Calculated properties

DFT (PBE) run on TlI (Fm-3m), neutral I vacancy, 32-atom cell finished: mean outward shift of the defect site's first shell of neighbours = 0.087 Å, largest shift of a host atom = 0.087 Å